Calculations on La2NiN in Cmcm (element: Ni) with DFT (r2SCAN) yield an average Ni 2p3/2 screening shift of -0.11 eV.
Calculations on NdNi4Al in Cmmm (element: Ni) with DFT (r2SCAN) yield an average Ni 2p3/2 screening shift of -0.19 eV.
Calculations on YNi4In in F-43m (element: Ni) with DFT (r2SCAN) yield an average Ni 2p3/2 screening shift of -0.26 eV.
With DFT (r2SCAN), we obtain for LaNi2Sb2 in P4/nmm (element: Ni) an average Ni 2p3/2 screening shift of -0.06 eV.